Simulation summary

amorphous InGaZnO4 of low density (5.53 g/cm³), Zn atom (bonded to 5 O; 3.31 Å from the defect) at an O vacancy holding one H (charge +1; as H on metal; the missing O was bonded to 3 In and 1 Zn; nearest metals In at 1.8 Å, In at 2.5 Å, In at 2.8 Å, In at 2.9 Å and Zn at 3.0 Å) by LAK on r2SCAN geometries (remark: such values missed their lab check; a learned potential made the glass) => ⁶⁷Zn C_Q 20.7 MHz
non-crystalline SiO2 with 4.1 surface OH groups per square nanometer, reaction O-H* + RuO4 → O-RuO3(OH)* at a full inhibitor layer of 1,3-dimethylimidazol-2-ylidene (bound by IMe + H* → C5H9N2*; 0.7 per nm²), slab cell with a surface area of 1.45 nm² by optB88-vdW//r2SCAN+rVV10 (remark: not checked against measurements; one patch of a glass that a learned potential made; the slab has a lower form) => TS energy relative to separated reactants 0.72 eV, activation energy from the adsorbed state 1.39 eV, TS energy on the inhibited surface relative to that on the uninhibited surface, each at its best site 0.19 eV, reaction energy to the adsorbed products, relative to the separated reactants 0.40 eV